crystal & symmetry & system & method & result \\
\hline
Zr2CN & P63/mmc & on the lattice of Nb2CN & BEEF-vdW & N(E) within ~0.2 eV of EF 0.346 states/eV per atom \\
InAu₄Y & Cmmm & - & BLYP & N(E) within ~0.2 eV of EF 0.348 states/eV per atom \\
A15 V3Si & Pm-3n & -3% uniaxial strain along [110], other dimensions held & HSE06 & N(E) within ~0.2 eV of EF 0.828 states/eV per atom; strain energy Es 4.131 meV/atom; uniaxial stress σ (positive in tension) -6.351 GPa \\
W₃Nb & P4/mmm & - & HSE06 & N(E) within ~0.2 eV of EF 0.279 states/eV per atom; average Fermi velocity 8.995 10⁵ m/s; Voigt–Reuss–Hill shear modulus 131.4 GPa; isotropic Young's modulus in the Voigt–Reuss–Hill (VRH) scheme 343.0 GPa; C11 459.9 GPa; C12 239.5 GPa \\
InZr₂N & P6₃/mmc & - & BEEF-vdW & N(E) within ~0.2 eV of EF 0.429 states/eV per atom \\
SnNi & Cmcm & - & r2SCAN & N(E) within ~0.2 eV of EF 0.463 states/eV per atom; average Fermi velocity 6.639 10⁵ m/s \\
Zr₂C & P3̄m1 & - & r2SCAN-L & N(E) within ~0.2 eV of EF 0.672 states/eV per atom \\
LaBa₃ & Cmmm & - & LDA & N(E) within ~0.2 eV of EF 1.451 states/eV per atom \\